LiB2O3F (R3) (element: F) was studied in r2SCAN, harmonic, where its r2SCAN rms vibrational amplitude of F per Cartesian direction at 298 K equals 0.175 Å.